First-principles data

A B-vacancy complex in silicon-I (charge 0, spin 1/2, about Cs symmetry, nucleus: Si with 4 Si at 2.36 Å, 5.9 Å from the atom with the most spin, mean of 2 alike) was studied in DD-PBE0 on HSE06 geometries (remark: the isotropic part lacks core polarization), where its ²⁹Si Fermi contact term equals -12.0 MHz and its anisotropic ²⁹Si hyperfine constant b (A∥ = a + 2b) equals -2.08 MHz. O on C's site next to a vacancy of Si in 4H-SiC [P63mc] (4H polytype, charge +1, spin 3/2, on the hexagonal site of C and the quasi-cubic site of Si, about Cs symmetry, nucleus: Si with 4 C at 1.84 to 1.89 Å, 1.84 Å from the atom with the most spin, mean of 3 alike) was studied in PBEsol on HSE06 geometries (remark: a state with opposed spins is lower; not HSE06's ground state; the isotropic part lacks core polarization), where its ²⁹Si Fermi contact term equals 8.65 MHz and its anisotropic ²⁹Si hyperfine constant b (A∥ = a + 2b) equals 0.03 MHz. Within PBEsol on HSE06 geometries, As on Si's site in beta-Si3N4 [P63/m] (charge -2, spin 1/2, about C1 symmetry, nucleus: Si with 4 N at 1.70 to 1.76 Å, 2.91 Å from the atom with the most spin) (remark: this charge is never the stable one; the isotropic part lacks core polarization) is found to have a ²⁹Si Fermi contact term of -21.3 MHz and an anisotropic ²⁹Si hyperfine constant b (A∥ = a + 2b) of -1.29 MHz. A vanadium substitutional on Si in alpha-quartz silica [No. 154] (charge 0, spin 1/2, about C2 symmetry, nucleus: Si with 4 O at 1.61 to 1.62 Å, 3.14 Å from the atom with the most spin, mean of 2 alike) was studied in r2SCAN on HSE06 geometries (remark: the isotropic part lacks core polarization), where its ²⁹Si Fermi contact term equals -17.2 MHz and its anisotropic ²⁹Si hyperfine constant b (A∥ = a + 2b) equals -1.36 MHz.